First-principles data

Sc on the Ti site in tetragonal BaTiO<sub>3</sub> in P4mm, tetragonal was studied in r2SCAN (remark: the perfect host is probably unstable at 0 K), where its Bader charge of the Sc atom (defect charge +1) equals 2.08 e and its Bader charge of the Sc atom (defect charge -1) equals 2.07 e.